We ran r2SCAN+rVV10 on the band of the rock of CH3 bonded to N (mixed with the antisymmetric N-C stretch of CH3 bonded to N; the 4th highest in wavenumber of 4 such; 4 modes per cell) at the reacting site after the step O-H* + SiMe2(NMe2)2 → O-SiMe(NMe2)2* + CH4 on (101)-oriented alpha-cristobalite SiO<sub>2</sub> with 4.9 Q3 Si-OH surface sites per nm² (1.6 nm² per periodic cell) (remark: such values missed their lab check in r2SCAN+rVV10; the product may have lower forms) and found that its minimum harmonic wavenumber among the band's modes is 1076 1/cm and its harmonic wave number of the uppermost mode in the band is 1117 1/cm.
We ran r2SCAN+rVV10 on the band of the antisymmetric C-H stretch of CH3 bonded to N (the lower in wavenumber of 2 such; 4 modes per cell) at the reacting site before the step N-Hf(NH2)(NMe2)2* + NH3 → N-Hf(NH2)2(NMe2)* + HNMe2 (earlier: Hf(NMe2)4 binds at N-H and loses NMe2 as HNMe2, then NH3 replaces the grafted group's NMe2 with NH2, releasing HNMe2) on β-Si<sub>3</sub>N<sub>4</sub>(0001) (NH<sub>2</sub>: 6.0 nm⁻², NH: 6.0 nm⁻²) (1.5 nm² per periodic cell) (remark: such values missed their lab check in r2SCAN+rVV10) and found that its minimum harmonic wavenumber among the band's modes is 2925 1/cm, its harmonic wave number of the uppermost mode in the band is 2954 1/cm, its ω<sub>harm</sub> for an E-field along the surface normal is 2937 1/cm and its IR frequency in the harmonic approximation, with the E-field along the surface is 2932 1/cm.